Calculated properties

Calculations on orthorhombic CuLaSrTe₂Se in Cmcm with r2SCAN+rVV10 yield an rms displacement of Sr along the a axis at 298 K of 0.099 angstrom, a r.m.s. amplitude of vibration of strontium parallel to the b axis at 298 K of 0.113 angstrom, an rms displacement of Sr along c at 298 K of 0.149 angstrom, an rms displacement of La along the a axis at 298 K of 0.088 angstrom, a r.m.s. amplitude of vibration of lanthanum parallel to the b axis at 298 K of 0.107 angstrom and an rms displacement of La along c at 298 K of 0.091 angstrom.

With r2SCAN+rVV10, we obtain for tetragonal ordered Ba₀.₅Sr₀.₅Te₂ in P4/nbm an rms displacement of Ba along c at 298 K of 0.108 angstrom, an rms displacement of Ba perpendicular to c at 298 K of 0.122 angstrom, an rms displacement of Sr along c at 298 K of 0.111 angstrom, an rms displacement of Sr perpendicular to c at 298 K of 0.123 angstrom, an rms displacement of Te along c at 298 K of 0.126 angstrom and an rms displacement of Te perpendicular to c at 298 K of 0.122 angstrom.

With DFT (r2SCAN), we obtain for hexagonal AlCaAsO in P6₃mc an rms displacement of O along c at 298 K of 0.081 angstrom and an rms displacement of O perpendicular to c at 298 K of 0.096 angstrom.

With DFT (r2SCAN), we obtain for orthorhombic TiV₂C₂ (titanium vanadium carbide) in Immm an rms displacement of Ti along the a axis at 298 K of 0.051 angstrom, a r.m.s. amplitude of vibration of titanium parallel to the b axis at 298 K of 0.083 angstrom, an rms displacement of Ti along c at 298 K of 0.050 angstrom, an rms displacement of V along the a axis at 298 K of 0.050 angstrom, a r.m.s. amplitude of vibration of vanadium parallel to the b axis at 298 K of 0.048 angstrom and an rms displacement of V along c at 298 K of 0.055 angstrom.

Calculations on monoclinic RbCrCl₃ (rubidium chromium chloride) in C2/c with r2SCAN+U+rVV10 yield an rms displacement of Rb along the a axis at 298 K of 0.178 angstrom, a r.m.s. amplitude of vibration of rubidium parallel to the b axis at 298 K of 0.170 angstrom, an rms displacement of Rb along c at 298 K of 0.218 angstrom, an rms displacement of Cr along the a axis at 298 K of 0.137 angstrom, a r.m.s. amplitude of vibration of chromium parallel to the b axis at 298 K of 0.140 angstrom and an rms displacement of Cr along c at 298 K of 0.137 angstrom.

With r2SCAN+rVV10, we obtain for CaAg2F6 in P-1 an rms displacement of F along the a axis at 298 K of 0.112 angstrom, a r.m.s. amplitude of vibration of fluorine parallel to the b axis at 298 K of 0.115 angstrom and an rms displacement of F along c at 298 K of 0.107 angstrom.

With DFT (r2SCAN), we obtain for triclinic Sr₂CrN₃ (strontium chromium nitride) in P-1 an rms displacement of N along the a axis at 298 K of 0.102 angstrom, a r.m.s. amplitude of vibration of nitrogen parallel to the b axis at 298 K of 0.092 angstrom and an rms displacement of N along c at 298 K of 0.086 angstrom.

With DFT (r2SCAN), we obtain for trigonal thulium oxysulfide in P-3m1 an rms displacement of Tm along c at 298 K of 0.061 angstrom, an rms displacement of Tm perpendicular to c at 298 K of 0.060 angstrom, an rms displacement of O along c at 298 K of 0.069 angstrom, an rms displacement of O perpendicular to c at 298 K of 0.071 angstrom, an rms displacement of S along c at 298 K of 0.067 angstrom and an rms displacement of S perpendicular to c at 298 K of 0.073 angstrom.